Calculated properties

We ran AFQMC on the volume (with the RPA's size correction) on Mg₂AsF (Pmmn, #59) and found that its AFQMC bulk modulus is 72.6 GPa, its AFQMC equilibrium volume is 16.62 Å3/atom and its volume correction ΔV/V from AFQMC is 0.3 %.
We ran DFT-r2SCAN on VFe₃Si₂ (C2/m, #12) and found that its bulk modulus is 231 GPa.
When La₃PSe₂ (Immm, #71) is calculated with derived from VASP (r2SCAN) and from the RPA on formation and cohesion (on r2SCAN's orbitals), the RPA–DFT formation energy discrepancy is 0.153 eV atom⁻¹.
When HfV2H4 (I41/a) is calculated with DFT-r2SCAN, the weight fraction released as H₂ in the first step is 0.18 %.
When Y₄Cd₃In (R3̄m, #166) is calculated with the RPA on a reaction (on r2SCAN's orbitals), the RPA energy release (−ΔE) for the H₂ uptake reaction is 1.86 eV per molecule.
When thortveitite-type Y₂Si₂O₇ is calculated with DFT-r2SCAN, the formation energy is -3.50 eV atom⁻¹.
When SnTaS2 (P63/mmc) is calculated with r2SCAN+rVV10, the formation energy is -0.97 eV atom⁻¹.
When double perovskite Ba₂NiMoO₆ is calculated with DFT-HSE06, the calculated bandgap is 3.61 eV.
We ran DFT-r2SCAN on Y₂Pd₁₂Ge₇ (P3̄, #147) and found that its net magnetization is 0.00 μB per atom.
When Mn2GeI6 (P-31m) is calculated with the RPA on the spins' coupling (on r2SCAN+U's orbitals) (remark: too small to rank the orders), the RPA energy difference ΔE = E(AFM) − E(FM) is -1 meV per magnetic atom.
When wolframite-type MnMoO4 (P2/c) is calculated with PBEsol+DMFT at 600 K, paramagnetic, the maximum root-mean-square z component of the instantaneous local moment in DMFT is 4.80 Bohr magnetons, the maximum persistent local magnetic moment along one axis in the paramagnetic state (DMFT) is 4.78 Bohr magnetons and the PM-phase electronic gap within DMFT is 2.19 eV.
When Ba2ScSbO6 (Fm-3m) is calculated with r2SCAN+rVV10, the net magnetization is 0.00 μB per atom.
We ran G0W0 from r2SCAN (with r2SCAN's spin-orbit coupling added) on C₁₂N₂Br₂F₈ (P2₁/c, #14) and found that its calculated smallest direct gap from G0W0 with spin-orbit coupling is 4.17 eV and its calculated minimum direct gap minus fundamental gap from G0W0 with spin-orbit coupling is 0.07 eV.
We ran diffusion Monte Carlo on cohesion (with LDA's fixed nodes, against r2SCAN) on Sr(OH)F (P21/m) and found that its ΔE_coh (DMC − DFT) is -0.02 eV atom⁻¹.
We ran r2SCAN+rVV10 on the (110) surface of In7Te (Fm-3m) and found that its specific surface energy is 0.32 J/m2.
When SrCa₂O₃ (P3̄m1, #164) is calculated with DFT-HSE06, the calculated smallest valence-to-conduction band separation at the same k-point is 5.31 eV.
We ran DFT-HSE06 on Cd₃In₂S₆ (R3, #146) and found that its calculated bandgap is 2.28 eV.
When cotunnite-type BaBrCl is calculated with AFQMC on cohesion (with the RPA's size correction), the AFQMC cohesive energy is 4.278 eV atom⁻¹ and the proportion of the cohesion energy arising from correlation effects is 23 %.
We ran diffusion Monte Carlo on cohesion (with LDA's fixed nodes, against r2SCAN) on Li₄Ca(BO₃)₂ (Pnnm, #58) and found that its ΔE_coh (DMC − DFT) is -0.01 eV atom⁻¹.
When As (I-43m) is calculated with diffusion Monte Carlo on cohesion (with LDA's fixed nodes, against r2SCAN+rVV10), the ΔE_coh (DMC − DFT) is -0.14 eV atom⁻¹.
We ran DFT-r2SCAN on PbPr2Si2S8 (Cc) and found that its shear modulus μ is 16 GPa and its modulus of elasticity in tension is 43 GPa.
We ran LAK on SrBe₂P₂ (I4/mmm, #139) and found that its calculated smallest valence-to-conduction band separation at the same k-point is 1.31 eV and its calculated band gap including spin-orbit coupling is 1.16 eV.
We ran DFT-HSE06 on ordered MgSiAs₀.₅P₁.₅ (C2, #5) and found that its calculated smallest valence-to-conduction band separation at the same k-point is 1.93 eV.
We ran the RPA on the volume (on r2SCAN's orbitals) on K2PbIn2O6 (Cmcm) and found that its V0 (RPA) is 15.92 Å3/atom.
We ran r2SCAN+rVV10 on InP₃O₉ (Cc, #9) and found that its bulk modulus is 52 GPa.
We ran r2SCAN+rVV10 on the (100) surface of TlSeS (C2) and found that its specific surface energy is 0.23 J/m2.
When Bi₃AlSb₂O₁₁ (Pc, #7) is calculated with DFT-r2SCAN, the average volume per atom is 12.5 Å3/atom.
We ran DFT-r2SCAN on YNi2Ge2 (I4/mmm) and found that its bulk modulus is 129 GPa.
When BaB₄O₇ (Pnma, #62) is calculated with DFT-r2SCAN, the net magnetization is 0.00 μB per atom.
When Sr₄Ru₂O₉ (P321, #150) is calculated with DFT-r2SCAN, the maximum local magnetic moment is 1.42 Bohr magnetons, the magnetization is 0.00 T and the lowest energy among non-FM spin configurations, referenced to FM is -32 meV per magnetic atom.
Experiment gives NbO2 (I41/a) a density of 5.9 g/cm³ (X-ray) and a cohesive energy of 6.9272 eV per atom (tetragonal, 0 K). When alpha-NbO₂ (I4₁/a, #88) is calculated with DFT-r2SCAN, the density is 5.88 g/cm^3, the energy relative to competing phases is -20 meV atom⁻¹ and the E_coh is 6.83 eV atom⁻¹.
We ran r2SCAN+U on the (112̄0) face of SrMn₂F₆ (P3̄1m, #162) and found that its specific surface energy is 0.59 J/m2.